Computed values

gas-phase ion-pair formation e⁻ + Ni(dmamp) → Ni⁻ + dmamp⁺ (rearranged) + e⁻, dmamp: 1-dimethylamino-2-methyl-2-propoxo
functional: PBE0-D3(BJ)//ωB97X-D3(BJ)
remark: not checked against measurements; the double hybrid and the other functionals disagree
Eth (thermochemical, 0 K): 7.26 eV

polar Pca2₁ Hf0.5Zr0.5O2 with anion-site N at 3.12% and charge-compensating O vacancies at 1.56% of the O sites, stress-free, one quasi-random Hf16Zr16O61N2 cell
functional: r2SCAN
remark: not checked against measurements
mean optical dielectric constant: 4.95